DFT results

Compound  Symmetry  Theory  Result
TlCaCdBr5  C2/c  r2SCAN+rVV10  field gradient Vzz (Cd) -4.09 ×10²¹ V/m²; field gradient's asymmetry (Cd) 0.36
Zr3Ag  Pm-3n  r2SCAN meta-GGA  formation energy 0.0 eV per atom
YScNb2Ge2  P4mm  r2SCAN meta-GGA  formation energy -0.7 eV per atom
C10H23NOZn  P-1  r2SCAN+rVV10  mean electron effective mass 1.20 electron masses